Within r2SCAN+U, monoclinic K3Ag2PuBr9 (No. 12) is found to have a product of resistivity and electron mean free path along the least favourable axis of 294 ×10⁻¹⁶ Ω m² and a transport spin polarization of 95 %. SrLa2Cu2 (P4/mbm) was studied in DFT-r2SCAN, where its product of resistivity and electron mean free path along the least favourable axis equals 24.3 ×10⁻¹⁶ Ω m². tetragonal La4SnTe3 (No. 139) was studied in r2SCAN+rVV10, where its product of resistivity and electron mean free path along the least favourable axis equals 27.1 ×10⁻¹⁶ Ω m². Within DFT-r2SCAN, monoclinic La8RuRhIr2 (No. 10) is found to have a product of resistivity and electron mean free path along the least favourable axis of 29.0 ×10⁻¹⁶ Ω m². Within DFT-r2SCAN, orthorhombic La6PdAg2 (No. 38) is found to have a product of resistivity and electron mean free path along the least favourable axis of 40.1 ×10⁻¹⁶ Ω m² and a transport spin polarization of 13 %. Within DFT-r2SCAN, rhombohedral Mg4Ag (No. 166) is found to have a product of resistivity and electron mean free path along the least favourable axis of 10.7 ×10⁻¹⁶ Ω m². Within DFT-r2SCAN, monoclinic Y3Zn4Al7 (No. 12) is found to have a product of resistivity and electron mean free path along the least favourable axis of 25.3 ×10⁻¹⁶ Ω m². hexagonal Mg3Ga (No. 194) was studied in DFT-r2SCAN, where its product of resistivity and electron mean free path along the least favourable axis equals 10.6 ×10⁻¹⁶ Ω m². tetragonal Ti3Co2Ni (No. 123) was studied in DFT-r2SCAN, where its product of resistivity and electron mean free path along the least favourable axis equals 39.2 ×10⁻¹⁶ Ω m². tetragonal BaAgZnGa2 (No. 119) was studied in DFT-r2SCAN, where its product of resistivity and electron mean free path along the least favourable axis equals 15.9 ×10⁻¹⁶ Ω m². monoclinic ZrTi2Ni2Pd2As4 (No. 6) was studied in DFT-r2SCAN, where its product of resistivity and electron mean free path along the least favourable axis equals 149 ×10⁻¹⁶ Ω m². NbVAu (Cm) was studied in DFT-r2SCAN, where its product of resistivity and electron mean free path along the least favourable axis equals 34.0 ×10⁻¹⁶ Ω m². tetragonal Ta4FeZn (No. 124) was studied in DFT-r2SCAN, where its product of resistivity and electron mean free path along the least favourable axis equals 27.5 ×10⁻¹⁶ Ω m². Sr2Pd2Au (Immm) was studied in DFT-r2SCAN, where its product of resistivity and electron mean free path along the least favourable axis equals 28.5 ×10⁻¹⁶ Ω m². Within r2SCAN+rVV10, tetragonal Y5RhTe4 (No. 139) is found to have a product of resistivity and electron mean free path along the least favourable axis of 238 ×10⁻¹⁶ Ω m². La2Y3Ga4 (P21/c) was studied in DFT-r2SCAN, where its product of resistivity and electron mean free path along the least favourable axis equals 65.5 ×10⁻¹⁶ Ω m². Within DFT-r2SCAN, monoclinic Zr2SeS2 (No. 12) is found to have a product of resistivity and electron mean free path along the least favourable axis of 25.5 ×10⁻¹⁶ Ω m². Within DFT-r2SCAN, orthorhombic Y4InSnO (No. 63) is found to have a product of resistivity and electron mean free path along the least favourable axis of 44.0 ×10⁻¹⁶ Ω m² and a transport spin polarization of 45 %. Within DFT-r2SCAN, hexagonal NdAuPb (No. 194) is found to have a product of resistivity and electron mean free path along the least favourable axis of 56.6 ×10⁻¹⁶ Ω m². rhombohedral Au3SnBi3 (No. 148) was studied in r2SCAN+rVV10, where its product of resistivity and electron mean free path along the least favourable axis equals 21.8 ×10⁻¹⁶ Ω m². tetragonal palladium(II) sulfide (PdS) (No. 131) was studied in DFT-r2SCAN, where its product of resistivity and electron mean free path along the least favourable axis equals 520 ×10⁻¹⁶ Ω m². Within DFT-r2SCAN, Ru12Zn2P7 (P-6) is found to have a product of resistivity and electron mean free path along the least favourable axis of 197 ×10⁻¹⁶ Ω m² and a transport spin polarization of -49 %. orthorhombic Ba2Rh2In (No. 71) was studied in DFT-r2SCAN, where its product of resistivity and electron mean free path along the least favourable axis equals 40.6 ×10⁻¹⁶ Ω m². tetragonal Ba2Mg4AlGe3 (No. 115) was studied in DFT-r2SCAN, where its product of resistivity and electron mean free path along the least favourable axis equals 196 ×10⁻¹⁶ Ω m².